{"compound": "CaInAl", "space_group": "P-6m2", "method": "DFT (r2SCAN)", "quadrupole coupling size (In) [MHz]": 255, "highest NQR line (In) [MHz]": 42.6, "field gradient Vzz (Al) [×10²¹ V/m²]": 1.95, "field gradient's asymmetry (Al)": 0.00, "quadrupole coupling size (Al) [MHz]": 6.93, "highest NQR line (Al) [MHz]": 2.08}
{"compound": "Al2Ir3Mn", "space_group": "P4/mmm", "method": "DFT (r2SCAN)", "absorption of a small sphere in water (400 to 700 nm) [μm²/μm³]": 14, "absorption of a small sphere in water (700 to 1350 nm) [μm²/μm³]": 5.7}
{"compound": "ZrTa2Nb2", "space_group": "R-3m", "method": "DFT (r2SCAN)", "shear modulus [GPa]": 34.9, "Young's modulus [GPa]": 97.5, "Poisson ratio": 0.40, "density [g/cm³]": 11.2, "hydrostatic bulk modulus [GPa]": 160, "universal anisotropy index": 0.20}
{"compound": "Cs2KPuO5", "space_group": "Immm", "method": "r2SCAN+U", "nearest neighbours (Pu–O) [Å]": 1.93, "nearest neighbours (Cs–O) [Å]": 3.02, "nearest neighbours (K–O) [Å]": 3.12}
{"compound": "CmIrO4", "space_group": "P21/c", "method": "DFT (r2SCAN)", "resistivity times mean free path along worst axis [×10⁻¹⁶ Ω m²]": 97.0, "spin polarisation of current [%]": 100}
{"compound": "C10H28Co2N2O18", "space_group": "P-1", "method": "r2SCAN+U+rVV10", "theoretical band gap [eV]": 3.9}
{"compound": "Sr2Ga7Ge", "space_group": "P-4m2", "method": "DFT (r2SCAN)", "volume [Å³/atom]": 21}
{"compound": "half-Heusler CoMnSb", "method": "DFT (r2SCAN)", "states at the Fermi level [per eV per atom]": 0.68}
{"compound": "AuPtBaAs2", "space_group": "P4/nmm", "method": "DFT (r2SCAN)", "states at Fermi level with spin-orbit coupling [per eV per atom]": 0.29}
{"compound": "Nb3RhS6", "space_group": "P6322", "method": "DFT (r2SCAN)", "interband ε2 (3 eV)": 11, "interband ε2 (5 eV)": 10}
{"compound": "VMn2CoIr2Ga2", "space_group": "P-4m2", "method": "DFT (r2SCAN)", "log moment slope with log volume": 0.91, "hydrostatic bulk modulus [GPa]": 183}
{"compound": "AmKSe2", "space_group": "R-3m", "method": "r2SCAN+rVV10", "wavelength (dip in reflectance) [nm]": 410, "reflectance (dip in reflectance) [%]": 14}
{"compound": "MnLa2O5", "space_group": "P21/c", "method": "r2SCAN+U", "electron density of states mass [m_e]": 1.9, "effective density of conduction states at 300 K [per cm³]": 6.7e+19, "distance to the next conduction band of its spin [eV]": 0.14, "hole mass [m_e]": 5.2, "hole density of states mass [m_e]": 4.6, "effective density of valence states at 300 K [per cm³]": 2.5e+20}
{"compound": "ScYTl2S4", "space_group": "P2/m", "method": "r2SCAN+rVV10", "mean Bader charge (Tl) [e]": 0.62, "mean Bader charge (Y) [e]": 2.01, "mean Bader charge (Sc) [e]": 1.88, "mean Bader charge (S) [e]": -1.28}
{"compound": "KBiHgS3", "space_group": "P21/m", "method": "r2SCAN+rVV10", "quadrupole coupling size (Bi) [MHz]": 303, "highest NQR line (Bi) [MHz]": 50.5}
{"compound": "PaFe2BiO8", "space_group": "I-4m2", "method": "r2SCAN+U", "plasma frequency [eV]": 0.90, "rms Fermi velocity [×10⁵ m/s]": 2.43, "resistivity times mean free path [×10⁻¹⁶ Ω m²]": 167, "lowest plasma frequency [eV]": 0.53, "highest plasma frequency [eV]": 1.03, "resistivity times mean free path along best axis [×10⁻¹⁶ Ω m²]": 133}